First-principles data

an O vacancy near the interface of amorphous SiO2 on β-Ga2O3(010), 4.3 Å into the amorphous SiO2 from interface 1, at a site bonded to 2 Si | hybrid DFT (HSE06) (remark: one site in one model; a metastable level; a nearby site is lower; a lower state of another sort isn't counted; not converged with the cell's size; this method missed its lab check) | transition level above valence band of β-Ga2O3 (+2/+1): 3.29 eV | transition level below conduction band of β-Ga2O3 (+2/+1): 0.91 eV | transition level above valence band of amorphous SiO2 (+2/+1): 3.64 eV | transition level below conduction band of amorphous SiO2 (+2/+1): 3.83 eV
N on O's site near the interface of amorphous Al2O3 on β-Ga2O3(-201), 3.3 Å into the β-Ga2O3 from interface 1 | hybrid DFT (HSE06) (remark: one site in one model; a metastable level; includes a wider rearrangement of the stack; an unsure charge correction; this method missed its lab check) | transition level above valence band of β-Ga2O3 (+5/+4): 1.16 eV